Task: estimate the r2SCAN+rVV10 result for a surface O atom (bonded to 2 Hf, and to Hf of the adsorbate; accepting an H bond from O; 0.2 Å below the adsorbate-free surface's top heavy atom) beside intact adsorbed Hf(NMe2)4 on hydroxylated monoclinic HfO2(001) surface (7.6 bridging OH/nm²) (coverage 0.95 per nm²) (remark: at best metastable, as a reacted form is lower).
Answer: shortest bond length O-Hf 2.10 Å, longest bond length O-Hf 2.11 Å, bond length O-Hf (to the adsorbate) 2.17 Å and hydrogen-bond length from H to its acceptor (accepted from O) 1.72 Å